Simulation summary

A Zn atom (neighbours O at 1.92, 1.97, 2.01 and 2.06 Å; nearest metal Zn at 2.76 Å; 4.6 Å from the defect) at an O vacancy (charge +1; the missing O was bonded to 1 Ga and 2 Zn; nearest metals Ga at 1.7 Å, Zn at 1.9 Å, Zn at 2.0 Å, Ga at 3.1 Å and Zn at 3.2 Å) in amorphous gallium zinc oxide with an atomic Ga:Zn ratio of 1:5 was studied in r²SCAN (remark: a learned potential made the glass; this form is never the stable one in HSE06), where its spin-up minus spin-down s-electron count in the atomic PAW sphere equals 0.002 electrons, its p contribution to the atom's net spin in its projector augmented-wave (PAW) sphere equals 0.003 electrons and its d contribution to the atomic spin moment inside the PAW sphere equals 0.003 electrons. the aqueous oxidation of the Ge-Ge bond of GeH(GeH3)F-GeH3 (a cluster model of germanium) by peracetic acid (3 further explicit waters, etchant at 1 mol/L, multistep oxidation) was studied in ωB97M-V/SMD//B3LYP-D4 (remark: this method missed its lab check; ωB97M-V's barriers for Ge and SiGe are far above those from measured etch rates), where its Gibbs free energy barrier at 25 °C (largest rise from the reactants or any preceding minimum) equals 123.1 kJ/mol, its log10 of the pseudo-first-order Eyring rate constant per bond in s⁻¹ at 25 °C and 1 mol/L etchant equals -8.8 and its log10 of the bimolecular Eyring rate constant per bond (L mol⁻¹ s⁻¹, 25 °C, dilute limit) equals -8.8. Within optB88-vdW//rev-vdW-DF2, Al(C2H5)3 adsorbed on Al-terminated θ-CuAl2(001) precovered with 2.2 acac per nm² (1.83 nm² cell, acac: acetylacetonate) (remark: the same calculation in rev-vdW-DF2 missed its lab check on clean surfaces; the surface itself rearranges; the layer rearranges into a higher form than its reference, and a lower one may exist; the layer has a lower arrangement that the search missed) is found to have an E_ad (negative = bound) of -1.14 eV. Within PBEsol (partly with r2SCAN force constants) + T-matrix and Boltzmann transport, a carbon dopant on an aluminum site in aluminium antimonide [F-43m, no. 216] (charge +1, no free-carrier scattering, 1e20 defects/cm³, 300 K, relaxation-time approximation) (remark: the same calculation in r2SCAN missed its lab check on dopants that give free carriers; the defect's scattering is probably a little low) is found to have a phonon frequency at 50% thermal conductivity accumulation of 1.0 THz and a phonon mean free path Λ corresponding to a normalized cumulative thermal conductivity of 50% of 780 nm. Within r²SCAN, Hf0.5Zr0.5O2:Al (6.25 cat%) in the monoclinic P21/c phase with compensating V_O on 1.56% of sites (clamped to the polar phase's (111) plane at -1% biaxial strain, in its own lowest orientation, one quasi-random Hf15Zr15Al2O63 cell) (remark: not checked against measurements; the monoclinic phase is strongly distorted) is found to have a shortest pseudocubic lattice parameter of 5.059 Å, an intermediate edge length of the pseudocubic cell of 5.144 Å and a long-axis lattice parameter of the pseudocubic cell of 5.361 Å. Within detailed balance with unit sticking on RPBE//rev-vdW-DF2, MoOBr3 adsorbed on the Mo (110) facet (remark: the same calculation in rev-vdW-DF2 missed its lab check on binding energies) is found to have a log10 k_des (s⁻¹) at 200 °C of -19.5, a log10 k_des (s⁻¹) at 300 °C of -12.8 and a log10 k_des (s⁻¹) at 400 °C of -8.1. GaCl3 adsorbed on α-quartz SiO2(0001) with 9.7 × 10¹⁴ geminal silanols per cm² (coverage 0.70 per nm², intact) was studied in ωB97M-V//r2SCAN+rVV10 (remark: the same calculation in r2SCAN+rVV10 missed its lab check; counts from the monomer, though the vapour can be largely dimers), where its energy of adsorption, negative when adsorption is favorable equals -1.20 eV. Within r2SCAN+rVV10, wz-AlN with a cation-site Sc concentration of 50% ((0001) film at +1% biaxial strain, one quasi-random Al24Sc24N48 cell) is found to have an average Born effective charge of Al perpendicular to the c axis of 2.69 e, an average Born effective charge of Al along the c axis of 2.95 e, an average Born effective charge of Sc perpendicular to the c axis of 3.05 e, an average Born effective charge of Sc along the c axis of 3.41 e, an average Born effective charge of N perpendicular to the c axis of -2.87 e and an average Born effective charge of N along the c axis of -3.18 e. the reaction Ni(CH3CH(CH3)NC(CH3)NC(CH3)CH3)(iPr-amd)* → Ni(iPr-amd)* + CH3CH(CH3)NC(CH3)NC(CH3)CH3* on Ni-terminated δ-Ni2Si(100) (axes b < a < c) (iPr-amd: N,N'-diisopropylacetamidinate) was studied in optB88-vdW//rev-vdW-DF2 (remark: this method puts whole depositions too far uphill), where its energy change of the surface reaction, each species adsorbed on its own equals -0.82 eV. Within PBEsol, perovskite-phase SrTiO3 with Ca occupying 4 of the Sr sites in 8 formula units (one quasi-random cell, (001) film at -2% biaxial strain, space group P42mc, pseudocubic axes a ≤ b, single domain at 0 K and fixed strain) (remark: the same calculation in r2SCAN+rVV10 missed its lab check; the perovskite cell's tilts and polarity may come from its cation order; a very soft mode makes the permittivity uncertain normal to the film; for one orientation of the dopants; the cell is polar, so this may be a frozen ferroelectric's response; omits the quantum motion that keeps real SrTiO3 non-polar) is found to have an average total (electronic + ionic) dielectric constant of 64.2, a through-thickness static relative permittivity of 34.2, an a-axis static dielectric constant of 79.1, a static κ along the b axis of 79.1 and a static dielectric tensor component ε_cc of 34.2. Within r2SCAN+rVV10, a 6-atom Mn cluster on monolayer MoS2 (lowest form found, unreacted with the surface) (remark: this method missed its lab check) is found to have an average adatom–adatom binding energy per atom of the cluster, isolated-adatom reference (positive = attractive) of 0.84 eV, a single-atom removal energy, referenced to an isolated adatom on the surface of 0.96 eV and a per-atom atomisation energy of the adsorbed cluster into gas-phase atoms, leaving the clean slab of 1.89 eV. Within PBE0-D3(BJ) on r2SCAN+rVV10 geometries, the reaction Si-N + NH3 → Si-NH2 + H-N of one molecule with one Si-N bond in hydrogenated amorphous silicon nitride (SiN:H) with 20% H (modelled as Si44N62H26) (at one 1.72 Å bond picked as typical, with the attacked Si bonded to 4 N, and the leaving N to 3 Si at angles of 123° and 147° to the bond) (remark: barely checked against measurements; the glass is a bond-switching model; other bonds change too; probably about 0.2 eV too low, to judge by coupled cluster on molecules; the attacked bond doesn't fully break) is found to have an E_TS (vs. free gas + empty glass) of 3.60 eV and an activation energy E_a from the lowest-energy pre-reaction state at the bond of 3.91 eV. An O atom (bonded to 1 In, 1 Ga and 2 Zn at 1.94 to 2.18 Å) in amorphous InGaZnO4 (cooled at 3 K/ps) (defect-free, quenched sample 4) was studied in r2SCAN with semicore states (remark: such values missed their lab check; a learned potential made the glass), where its ¹⁷O C_Q equals 3.33 MHz. Within ωB97M(2)//PBE0-D3(BJ), the gas-phase reaction Ga(hfac)3 → Ga(hfac)2 + hfac (hfac: hexafluoroacetylacetonato) (remark: not checked against measurements) is found to have a bond dissociation enthalpy at 298 K of 405.1 kJ/mol. Within a collision-limit estimate on ωB97M(2)//PBE0-D3(BJ), the gas-phase reaction AuI → Au + I (remark: not checked against measurements) is found to have a log10 of an upper bound on the high-pressure rate constant in s⁻¹ at 200 °C of -10.9, a log10 of an upper bound on the high-pressure rate constant in s⁻¹ at 300 °C of -6.5 and a log10 of an upper bound on the high-pressure rate constant in s⁻¹ at 400 °C of -3.4. Within ωB97M-V/SMD//B3LYP-D4, the aqueous cleavage of the Si-O bond of Si(CH3)2(CH2OC(O)(C(CH3)(=CH2)))-OCH2CH3 by OH⁻ (3 further explicit waters, etchant at 1 mol/L, associative path) (remark: this method missed its lab check) is found to have an electronic energy of the reactant complex relative to the isolated reactants of -40.5 kJ/mol, an electronic energy of TS1 (Si–O bond formation and H transfer) relative to the separated reactants of -13.4 kJ/mol, an electronic energy of INT (adduct) relative to infinitely separated reactants of -38.2 kJ/mol, an E_el(TS2, Si–O cleavage) − E_el(separated reactants) of -15.2 kJ/mol and an electronic energy of the post-reaction complex with respect to the separated reactants of -74.8 kJ/mol. Al on Zn's site next to a vacancy of Zn in wurtzite ZnO [P63mc] (charge 0, spin 1/2, about C1 symmetry, nucleus: Zn with 4 O at 1.93 to 2.00 Å, 2.0 Å from the atom with the most spin) was studied in HSE06, where its quadrupole coupling constant of ⁶⁷Zn equals 17.8 MHz, its nuclear quadrupole coupling asymmetry η equals 0.44, its spin-up minus spin-down electron count in the atom's Voronoi cell equals 0.004 electrons, its site-projected net spin of s character (PAW sphere) equals -0.005 electrons, its l = 1 component of the spin population in the atom's PAW sphere equals -0.007 electrons and its integrated d spin density inside the atomic PAW sphere equals 0.015 electrons. Within r2SCAN+rVV10, (100)-(2×1) Si0.5Ge0.5 with a single H on each dimer atom, having adsorbed 4.9 HF per nm² (1.23 nm² cell) (remark: a rebuilt layer, which a real surface needn't reach; from a provisional projection; one random arrangement of the alloy) is found to have an average ICOHP of the F-Si bonds for added F coordinated to 1 Si of -8.71 eV and a ⟨ICOBI⟩(F–Si), added F, CN_Si = 1 of 0.68. The etch reaction GaF3(s) + H(Me2amd)(g) → GaF2(Me2amd)(g) + HF(g) (Me2amd = N,N'-dimethylacetamidinate) of GaF3 in its bulk form [R-3c] was studied in rev-vdW-DF2//r2SCAN+rVV10 (remark: only r2SCAN+rVV10 has a lab check's verdict), where its overall reaction energy, normalized per atom removed equals 1.54 eV. Mo2BC [Cmcm] (r2SCAN structure, axes c < a < b) was studied in PBEsol + Boltzmann transport with a constant mean free path (remark: not checked against measurements; the lattice has imaginary phonons at 295 K in one or more functionals), where its three-axis-averaged transverse orbital Δρ/ρ(0) at Bℓ = 100 T nm (ℓ the mean free path) equals 2.1 %, its three-axis-averaged transverse orbital Δρ/ρ(0) at Bℓ = 1000 T nm (ℓ the mean free path) equals 48 %, its longitudinal orbital MR ratio [ρ(B) − ρ(0)]/ρ(0) at Bℓ = 100 T nm, three-axis mean equals 0.95 % and its longitudinal orbital MR ratio [ρ(B) − ρ(0)]/ρ(0) at Bℓ = 1000 T nm, three-axis mean equals 14 %. Within r2SCAN+rVV10, wz-ZnO with a cation-site Mg concentration of 66.7% ((0001) film at -3% biaxial strain, one quasi-random Mg32Zn16O48 cell, single domain) (remark: this method missed its lab check) is found to have a piezoelectric charge constant d33,f of a clamped film, perpendicular to the film plane of 4.77 pm/V. titanium(III) nitride [Fm-3m, no. 225] (in uniaxial strain normal to (110), lateral lattice held) was studied in PBEsol, where its true axial stress σ_t under 1.2% tensile strain equals 6.52 GPa, its true axial stress σ_t under 3% tensile strain equals 15.3 GPa and its true axial stress σ_t under 6% tensile strain equals 27.5 GPa. the gas-phase reaction Zr(OMe)3(SMe) → Zr(OMe)3 + SMe was studied in r2SCAN-D4//PBE0-D3(BJ) (remark: not checked against measurements), where its bond dissociation enthalpy at 298 K equals 341.7 kJ/mol. Within scalar-relativistic r2SCAN, a free pair of neutral aluminum and bromine atoms (lowest electronic state found, the interaction energy over the bare nuclei's repulsion) (remark: not checked against measurements) is found to have an interatomic screening function at 1.1 Å separation of 0.00953, an interatomic screening function at 1.2 Å separation of 0.00694, an interatomic screening function at 1.3 Å separation of 0.00484, an interatomic screening function at 1.4 Å separation of 0.00315, an interatomic screening function at 1.5 Å separation of 0.00183 and an interatomic screening function at 1.6 Å separation of 0.000824. Within HSE06, a manganese interstitial in diamond cubic elemental silicon (net spin 4 μB at charge +1 and 3 μB at charge 0) is found to have a transition level ε(1+/0) measured from the VBM of 0.97 eV and a transition level ε(1+/0) measured down from the CBM of 0.17 eV. Experimentally, Si (Fd-3m) has a defect level above the valence band of 0.75 eV (for Mn, donor (0/+), interstitial) and a defect level below the conduction band of 0.42 eV (for Mn, donor, 0/+, interstitial). Within r2SCAN-D4//PBE0-D3(BJ), the gas-phase reaction Os(CO)4 → Os(CO)3 + CO (remark: this method missed its lab check) is found to have a bond dissociation enthalpy at 298 K of 209.0 kJ/mol. Within optB88-vdW//rev-vdW-DF2, CHC adlayer on Si-terminated NbSi2(10-12) (1.53 nm² cell) (remark: not checked against measurements; the surface itself rearranges; at best metastable in rev-vdW-DF2; lies above a mixture of thinner and denser layers in rev-vdW-DF2) is found to have a mean formation energy per adsorbate at 11.7 per nm², against CH4(g) and H2(g) of 3.33 eV. Within r²SCAN, a Zn atom (bonded to 4 O; 3.89 Å from the defect) at an O vacancy holding one H (charge -1; as H on metal; the missing O was bonded to 4 Zn; nearest metals Zn at 1.1 Å, Zn at 1.6 Å, Zn at 2.2 Å, Zn at 3.2 Å and Zn at 3.3 Å) in In-Ga-Zn oxide (amorphous, 1:1:4 metal atomic ratio) (remark: such values missed their lab check; a learned potential made the glass; metals trap two of the electrons, and in HSE06 such forms are almost never as stable as charge +1; includes a lasting rearrangement of the glass) is found to have a ⁶⁷Zn NMR quadrupolar coupling parameter C_Q of 34.5 MHz and an asymmetry parameter of the nuclear quadrupole interaction of 0.46. zinc- and silicon-codoped wurtzite AlN, with 16.7% and 16.7% of cation sites occupied, respectively ((0001) film at +3% biaxial strain, one quasi-random Al32Zn8Si8N48 cell, single domain) was studied in r2SCAN+rVV10 (remark: not checked against measurements), where its piezoelectric tensor element e33 equals 1.76 C m⁻², its piezoelectric tensor element e31 equals -0.31 C m⁻², its piezoelectric tensor element e15 equals -0.11 C m⁻² and its clamped-film piezoelectric coefficient e31,f equals -0.88 C m⁻². Within ωB97X-D3(BJ), gaseous GeCl3(Me-amd)⁻ (doublet, anion of: trichloro(N,N'-dimethylacetamidinato)germane) is found to have a smallest chlorine–germanium–nitrogen angle of 85 deg, a largest Cl–Ge–N bond angle of 157 deg and a N-Ge-N bond angle of 62 deg. Within HSE06-D3(BJ)//r2SCAN+rVV10, the reaction [C5H7O2]* + RuCp2 → C5H5* + [C5H7O2]Ru(C5H5) (RuCp2 = bis(cyclopentadienyl)ruthenium) at a full inhibitor layer of acetylacetone (enol) (bound by Hacac + NH2* → C5H7O2* + NH3; 3.4 per nm²) on NH2/NH-terminated amorphous Si3N4 (4.3 NH2/nm², 4.3 NH/nm²) (1.16 nm² cell) (remark: not checked against measurements; from a constrained structure, not a true saddle; its edge-sharing tetrahedra may be unusually reactive; one patch of a glass that a learned potential made; the slab has a lower form) is found to have an E_TS − E(separated reactants) of 6.89 eV and an energy barrier with respect to the adsorbed state of 7.51 eV. Gold on a lattice site in germanium-I (net spin 0 μB at charge +1 and 1 μB at charge 0) was studied in HSE06 (remark: the spin is unsure; such energies were too low in their lab check), where its vertical PL energy, conduction band electron captured by the defect at q = +1 equals 0.65 eV, its optical ionization energy (vertical) for electron detrapping from charge 0 equals 0.76 eV and its vertical optical ionization energy, hole to the valence band, initial charge state +1 equals 0.14 eV.